Computed values

r2SCAN predicts that Ca6Si2N [Fm-3m] has a calculated bandgap of 0.6 eV.